Simulation summary

CdZnCl$_{4}$, sheet, +1% biaxial strain in its plane; PW91; E$_{vac}$ − E$_{CBM}$ 4.08 eV
AlPN$_{2}$, sheet, +0.8% biaxial strain in its plane; r²SCAN; E$_{vac}$ − E$_{CBM}$ 4.26 eV
titanium nitride bromide, sheet; GGA-PBE; E$_{vac}$ − E$_{CBM}$ 5.70 eV
MoS2, sheet; HSE06@PBE; E$_{vac}$ − E$_{CBM}$ 3.71 eV
MgCdCl4, two-dimensional structure; revPBE+D3(BJ); E$_{vac}$ − E$_{CBM}$ 3.31 eV
BiInSe3, sheet, +1.5% biaxial strain in its plane; TPSS (remark: doubtful); E$_{vac}$ − E$_{CBM}$ 4.71 eV
WMoSe$_{4}$, sheet; r²SCAN; E$_{vac}$ − E$_{CBM}$ 5.18 eV
WMoS$_{4}$, sheet; LAK; E$_{vac}$ − E$_{CBM}$ 4.04 eV
WCrO$_{6}$, sheet, on the lattice of WMoO6; GGA-PBEsol (remark: doubtful); E$_{vac}$ − E$_{CBM}$ 8.20 eV
HfZrSe$_{6}$, sheet; LDA+SOC (remark: doubtful); E$_{vac}$ − E$_{CBM}$ 5.26 eV
BiSb$_{3}$Se$_{6}$, sheet; r²SCAN; E$_{vac}$ − E$_{CBM}$ 4.80 eV
Re$_{3}$Te$_{2}$Se$_{2}$Br, sheet, +1.5% biaxial strain in its plane; GGA-PBEsol; E$_{vac}$ − E$_{CBM}$ 5.02 eV
molybdic oxide, sheet, -1.2% biaxial strain in its plane; revTPSS; E$_{vac}$ − E$_{CBM}$ 6.62 eV
Ge$_{2}$Bi$_{3}$SbTe$_{8}$, sheet, -3% biaxial strain in its plane; r²SCAN; E$_{vac}$ − E$_{CBM}$ 3.77 eV
Bi$_{2}$Sb$_{2}$SeTe$_{5}$, sheet; rSCAN (remark: doubtful); E$_{vac}$ − E$_{CBM}$ 4.22 eV
YSbTe$_{2}$Se, sheet; GGA-PBEsol (remark: doubtful); E$_{vac}$ − E$_{CBM}$ 4.80 eV
indium(II) telluride, sheet; r2SCAN+D4; E$_{vac}$ − E$_{CBM}$ 3.73 eV
germanium monoselenide, sheet, -2% biaxial strain in its plane; HSEsol; E$_{vac}$ − E$_{CBM}$ 3.20 eV
Bi$_{4}$TeSe$_{5}$, sheet; GGA-PBE (remark: doubtful); E$_{vac}$ − E$_{CBM}$ 5.00 eV
stannous oxide, sheet, +2.4% biaxial strain in its plane; WC; E$_{vac}$ − E$_{CBM}$ 2.48 eV
gallium(II) telluride, sheet; GGA-PBE; E$_{vac}$ − E$_{CBM}$ 3.62 eV
WMoS$_{2}$Te$_{2}$, sheet; vdW-DF-cx (remark: doubtful); E$_{vac}$ − E$_{CBM}$ 3.28 eV
MoSSe, sheet, -3% biaxial strain in its plane; SCAN; E$_{vac}$ − E$_{CBM}$ 3.94 eV
titanium(IV) sulfide, sheet; GGA-PBE; E$_{vac}$ − E$_{CBM}$ 5.72 eV